Calculated properties

The (110) facet of Al2GeSe (I-42d, No. 122) (film 8.1 angstroms in thickness) was studied in HSE06, where its VBM depth below vacuum equals 5.35 eV. The (100) facet of Zn3SSeTe (Imm2, No. 44) (film 4.0 angstroms in thickness) was studied in r2SCAN, where its VBM depth below vacuum equals 5.45 eV. Within WC, the (100) facet of NaBeP (P4/nmm, No. 129) (film 5.6 angstroms in thickness) is found to have a VBM depth below vacuum of 3.79 eV. Within r2SCAN, the (100) surface of AgZn2GaS4 (I-42m) (8.2 Å film) is found to have a VBM depth below vacuum of 6.33 eV. The (100) facet of Rb5H3Cl2 (C2/m, No. 12) (film 6.2 angstroms in thickness) was studied in PBEsol, where its VBM depth below vacuum equals 3.44 eV. A sheet of BiSbS2I2 (Pmn21) (2 layers) was studied in LDA, where its VBM depth below vacuum equals 5.67 eV. Within PBEsol, the (100) facet of MgCd2Hg2S5 (Imm2, No. 44) (film 4.1 angstroms in thickness) is found to have a VBM depth below vacuum of 5.77 eV. The (001) facet of InGaTe3 (P21/c, No. 14) (film 22.1 angstroms in thickness) was studied in PBEsol, where its VBM depth below vacuum equals 4.99 eV. An ultrathin sheet of TiSnPtS6 (R3, No. 146) (N = 3 layers) was studied in mTASK (remark: doubtful: the cells may differ in a second way, such as a distortion that only some of them made, so their differences needn't come from the stated change), where its VBM depth below vacuum equals 6.76 eV. Within HSE06, the (10-10) facet of Sn2NiF6 (P-3, No. 147) (film 20.3 angstroms in thickness) is found to have a VBM depth below vacuum of 7.06 eV. Within r2SCAN, the (100) facet of Cd5SSe4 (I-4m2, No. 119) (film 4.3 angstroms in thickness) is found to have a VBM depth below vacuum of 5.98 eV. The (010) facet of Sr2FeTaO6 (P21/c, No. 14) (film 5.6 angstroms in thickness) was studied in HSE06 (remark: not the ground state), where its VBM depth below vacuum equals 4.96 eV. Within PBEsol, S substituting for Se (3-fold site) in a sheet of Bi2Sb2Se3Te3 (1 in 6) (remark: doubtful) is found to have a VBM depth below vacuum of 5.37 eV. The (001) facet of BiInS3 (Pnma, No. 62) (film 13.0 angstroms in thickness) was studied in HISS, where its VBM depth below vacuum equals 6.82 eV. Within HSE06, a neutral Hf vacancy in a sheet of Ag2HfCl6 (36-atom cell) is found to have a VBM depth below vacuum of 6.98 eV. Within HSEsol+SOC, the (110) facet of NaTl2AlF6 (Fm-3m, No. 225) (film 11.7 angstroms in thickness) is found to have a VBM depth below vacuum of 7.54 eV.